When [Pb(C4H4O6)(H2O)] in aqueous solution (distorted seesaw, singlet, ligand bound by 1 alcohol OH and 2 carboxyl O, protonated at alcohol O and coordinated alcohol O; ligand, in any protonation state: L-tartrate) is calculated with ωB97M-V/SMD//B3LYP-D4 with no outer waters, the smallest Pb–O_carboxyl WBI is 0.34, the WBI_max for Pb–O(carboxyl) is 0.35, the Wiberg bond order from Pb to the ligand's alcohol OH is 0.20 and the Wiberg bond index for Pb–O(aqua) is 0.22.